Simulation summary

| formula | space group | case | method | remark | result |
|---|---|---|---|---|---|
| (101) face of α-cristobalite (SiO2) bearing 4.9 single silanols (≡Si–OH) per square nanometre | - | reaction O-InMe(dmp)* + H2O → O-In(OH)(dmp)* + CH4 (co-reactant's ligand exchange; following O-H* + InMe2(dmp) → O-InMe(dmp)* + CH4; the grafted In is bonded to one O of the surface; dmp = 3-dimethylaminopropyl), A_cell = 1.63 nm² | HSE06-D3(BJ)//r2SCAN+rVV10 | not checked against measurements | reactant adsorption energy (negative if bound) -0.72 eV; reaction energy with reactants and products at infinite separation -0.66 eV; reaction energy from separated reactants to separated products at the most favorable site found -0.87 eV; energy of the adsorbed products relative to the separated reactants, prior to desorption -0.85 eV; desorption energy of the gaseous byproduct 0.19 eV |
| a free-standing (0001) film of 6 cation layers cut from wurtzite (P63mc) AlN | - | 2×2 cell, with 2 × (Cl⁻ added on the positive face and H⁺ added on the negative face) per 33 Å² cell | PBEsol on r2SCAN+rVV10 geometries | not checked against measurements; includes the effect of the field from its faces' net charge; the bare film is only metastable | reaction energy ΔE per +/− charge pair deposited on the surfaces of the adsorbate-free slab, with HCl as reactant (negative if downhill) -5.646 eV |
| gas-phase reaction Hf(CH3O)(MeCp)2(CH3) + cyclo[OSiH2OSiH2OSiH2] → Hf(OSiH2OSiH2OSiH2OCH3)(MeCp)2(CH3) | - | second reactant: a molecular model of a siloxane ring of three Si; surface modeled: silica | PW6B95-D3(BJ)//ωB97X-D3(BJ) | not checked against measurements | ΔH of reaction at 298 K -63.2 kJ mol⁻¹ |
| m-HfO2 | - | O vacancy adjacent to a S atom occupying an O lattice site, at O sites with 3 Hf neighbors (average 2.08 Å) and 3 Hf neighbors (average 2.08 Å), spin moment 1 μB in the +3 charge state and 0 μB in the +2 charge state, with the +2 charge state in a metastable structure | r²SCAN | it has rearranged away from the named sites; one charge is never the lowest (negative U); the host also self-traps holes; such energies were too low in their lab check | E_abs for hole photoemission to the valence band from q = +3 (vertical) 1.55 eV |
| GaAs (F-43m) with F on 3.12% of the As sites (6.9×10²⁰ cm⁻³) | - | periodic array of neutral dopants, at the undoped r2SCAN lattice, site symmetry mm2, no spin-orbit coupling | TASK on r2SCAN geometries | not checked against measurements | Ec(L) − E_CBM in the undoped host 0.337 eV; change with doping in the height of the L valley above the conduction band edge -0.110 eV |
| bixbyite In2O3 | Ia-3 | Al on In's site next to Mg on In's site, charge 0, spin 1/2, on the In site with 6 O at a mean 2.18 Å and the In site with 6 O at a mean 2.19 Å, about C1 symmetry, nucleus: In with 6 O at 2.12 to 2.26 Å, 2.26 Å from the atom with the most spin | HSE | a lower, rearranged state exists | e²Qq/h of ¹¹⁵In -171 MHz; η_EFG 0.38; net unpaired spin inside the atomic Voronoi polyhedron -0.007 electrons; site-projected net spin of s character (PAW sphere) -0.004 electrons; l = 1 component of the spin population in the atom's PAW sphere -0.005 electrons |
| shorted FeCAP made of (111)-oriented Pca21 ZrO2 and Ru(0001) electrodes | - | 8 cation monolayers, misfit taken up by straining the hcp Ru, atomically abrupt interfaces, no domain walls, polarization referred to the cubic fluorite structure | PBEsol on r2SCAN+rVV10 geometries | the same calculation in r2SCAN+rVV10 missed its lab check; includes any change in the interface's bonding | change in electron Schottky barrier height on polarization reversal (P away from minus toward the electrode) -0.23 eV |
| B substituting for Si at the Σ9 (221)[1-10] symmetric tilt grain boundary in diamond-cubic Si | - | charge number 0, interfacial solute concentration of one atom per 1.33 nm^2 | DD-PBE0 | not checked against measurements; its zero is rough, as the thin grains aren't like the bulk; a carrier is delocalized, so it depends on the cell's size; its electronic state is unsure | energy change on moving the solute from a substitutional site in bulk Si to the most stable segregation site -0.19 eV |
| amorphous mixed oxide of indium, gallium and zinc in the atomic proportions 2:3:1 | - | O atom (bonded to 1 In, 1 Ga and 1 Zn; 2.84 Å from the defect) at an O vacancy holding two H (charge +2; as one H on metal and a hydroxyl; the missing O was bonded to 1 In and 2 Ga; nearest metals Ga at 1.9 Å, In at 2.1 Å, Ga at 2.5 Å, In at 3.1 Å and Ga at 3.5 Å) | HSE06 on r2SCAN geometries | such values missed their lab check; a learned potential made the glass | ¹⁷O quadrupolar coupling constant C_Q 5.45 MHz |
| ferroelectric TaLiO3 | R3c, #161 | Ce atom occupying a Li lattice site, using elemental reference phases for the atomic chemical potentials | rev-vdW-DF2 with HSE06 band edges | not checked against measurements | E_form (EF at midgap) -3.52 eV; favoured charge state with the Fermi energy at the middle of the band gap 3 e |
| reaction [TiO(H2O)5]²⁺ + C4H6O5 ⇌ [TiO(C4H6O5)(H2O)4]²⁺ + H2O in aqueous solution | - | ligand, in any protonation state: L-malate | ωB97M-V/SMD//B3LYP-D4 with 12 explicit outer waters | not checked against measurements, and ωB97M-V/SMD's mean absolute error on binding constants is 2.5 log units | log K at 25 °C -0.4; standard Gibbs free energy change for the reaction at 25 °C 2.4 kJ mol⁻¹ |
| N at the Σ7 (111) twist grain boundary of fcc Cu | - | interstitial, 0.86 solute atoms/nm² | PBEsol + Landauer transport | the same calculation in r2SCAN missed its lab check on pure metals' clean boundaries; the solute changed the boundary's structure; may not be converged | increase in resistance-area product over the clean boundary 0.093 fΩ m²; RA product 0.199 fΩ m²; mean reflection coefficient for electrons 18.1 %; ballistic Landauer conductance per unit area 0.9131 ×10¹⁵ S/m² |
| the reaction MoNBr2* → MoBr2* + N* on Mo/N-terminated β-Mo2N(001) | - | - | rev-vdW-DF2 | this method puts whole depositions too far uphill | reaction energy for separately adsorbed reactants and products -0.10 eV |
| OH-terminated α-Al2O3(0001) with 15.3 bridging OH nm⁻² | - | band of the O-H stretch of weakly hydrogen-bonded OH bonded to two Al (2 modes per cell) at the reacting site before the step O-H* + (O)2MoF4* → (O)3MoF3* + HF (earlier: MoF6 binds at O-H and loses F as HF, then the grafted group loses F as HF to another O-H), 1.4 nm² per periodic cell | rev-vdW-DF2 | not checked against measurements | IR intensity per cell from the dynamic dipole normal to the surface 40 km/mol |
| α-AlF3 (11-20) | - | reaction Al(HCOO)* + F* + HCOOH(g) → Al(HCOO)2* + HF(g) at a top Al atom (originally bonded to 5 F), 1.39 nm² slab cell | ωB97M-V//r2SCAN+rVV10 | not checked against measurements | reaction energy of the ligand's uptake -1.12 eV |
| wurtzite GaN | P6_3mc, #186 | In atom occupying a Ga lattice site adjacent to a Ge atom occupying a Ga lattice site, q = +1 | r²SCAN | - | Bader charge of one N atom 3.6 Å from the defect center -1.61 e; mean Bader charge per atom for 4 Ga atoms lying 4.2 Å from the defect center 1.62 e; Bader charge of one Ga atom 4.8 Å from the defect center 1.62 e |
| interstitial hydrogen near the interface between SiO2 and Si(111) | - | 0.1 Å from interface 1 on the amorphous SiO2 side, Fermi level at the Si VBM, H2 molecules as reference, 2 Si neighbours (q = +1), 1 Si neighbours (q = -1) | r²SCAN | one site in one model; not checked against measurements | formation energy, charge state +1 0.55 eV; formation energy, charge state 0 0.97 eV; formation energy, charge state -1 1.45 eV |
| amorphous CaMgSi2O6 | - | reaction Mg-O + NH3 → Mg-NH2 + H-O of one molecule with one Mg-O bond, at one 2.01 Å bond picked for a low transition state, with the attacked Mg bonded to 4 O, and the leaving O to 1 Si, 2 Mg and 1 Ca at angles of 87°, 113° and 126° to the bond | r2SCAN on r2SCAN+rVV10 geometries | barely checked against measurements; a learned potential made the glass; other bonds change too; probably about 0.2 eV too low, to judge by coupled cluster on molecules; the search is unsure in glasses with a metal | barrier height ΔE‡ relative to the infinitely separated molecule and glass 1.15 eV; Ea (from the molecule's lowest state next to the bond) 1.39 eV |
| hafnium zirconium oxide HfZrO4 | Pc, #7 | Ta atom occupying a Hf lattice site adjacent to a C atom occupying an O lattice site, polar orthorhombic phase, Hf and Zr in alternate (001) planes, charge 0, spin 1/2, on the O site with 2 Hf and 1 Zr at a mean 2.11 Å, about C1 symmetry, nucleus: O with 1 Hf at 2.05 Å, 1 Ta at 2.11 Å and 1 Zr at 2.19 Å, 2.69 Å from the atom with the most spin | HSE | this charge is never the stable one | Fermi contact hyperfine coupling a_iso of ¹⁷O -10.3 MHz; A_dip(¹⁷O) (A∥ = A_iso + 2A_dip) -6.61 MHz; ¹⁷O quadrupolar coupling constant CQ 2.16 MHz; η_EFG 0.73; net unpaired spin inside the atomic Voronoi polyhedron 0.040 electrons; site-projected net spin of s character (PAW sphere) 0.001 electrons |
| reaction Al(N(CH3)2)2I* → Al(N(CH3)2)2* + I* on Al/Cu-terminated η2-CuAl(001) (axes b < c < a) | - | - | RPBE//rev-vdW-DF2 | this method puts whole depositions too far uphill | reaction energy for separately adsorbed reactants and products -0.03 eV |
| monoclinic ZrO2 | P2_1/c, #14 | Nb atom occupying a Zr lattice site, charge 0, spin 1/2, about C1 symmetry, nucleus: O with 1 Nb at 2.00 Å and 2 Zr at 2.10 to 2.15 Å, 2.0 Å from the atom with the most spin | PBEsol on HSE06 geometries | the sign means little, as η is near 1 | ¹⁷O quadrupolar coupling constant CQ 1.44 MHz |
| Cl-covered Ge(001)-2×1 | - | reaction SiH2Cl2(g) + Cl* → H* + SiHCl3(g) (exchange with a surface group; the two bonds swap partners) at a surface Ge atom, 2.56 nm² cell | ωB97M-V//r2SCAN+rVV10 | not checked against measurements | forward reaction barrier from the adsorbed state 1.42 eV; TS energy vs. separated reactants 1.14 eV; reverse barrier from the adsorbed products 1.75 eV; overall energy barrier including desorption (largest rise from any state to a later one) 1.42 eV |
| hydroxylated wurtzite ZnO(10-10) slab with surface densities of 3.0 terminal OH, 3.0 bridging OH and 3.0 H2O per nm² | - | N atom (in C4H13N2Si; bonded to 2 C and Si; accepting an H bond from O) of the adsorbed product of the step O-H* + SiH(NMe2)3 → O-SiH(NMe2)2* + HNMe2, coverage 0.75 × 10¹⁴ cm⁻² | r2SCAN+rVV10 | the product may have lower forms | minimum N–C bond length 1.46 Å; d_max(N–C) 1.47 Å; internuclear distance of the nitrogen-silicon bond 1.76 Å; H···acceptor distance of the hydrogen bond accepted from O 1.74 Å; z coordinate relative to the highest non-hydrogen atom of the slab without adsorbate 2.0 Å |
| elementary step *SiH3F → *SiH3 + *F on the Ni/Si-terminated (010) facet of NiSi in the cell setting with b < a < c | - | - | rev-vdW-DF2 | - | length of the breaking F-Si bond in the transition state 1.98 Å; imaginary frequency of the transition state (magnitude, rigid slab) 130 1/cm; net Bader charge of the adsorbate at the transition state -0.46 e; zero-point energy correction to the forward activation energy -0.07 eV |